r2SCAN run on LiPd2Al in I4/mmm finished: net magnetic moment μ = 0.00 μB/atom
r²SCAN+rVV10 run on NaAlSiO4 in Pna21 finished: net magnetic moment μ = 0.00 μB/atom
r2SCAN run on LaGeSi in I-4m2 finished: net magnetic moment μ = 0.00 μB/atom
r²SCAN+rVV10 run on SrB2C2 in I4/mcm finished: net magnetic moment μ = 0.00 μB/atom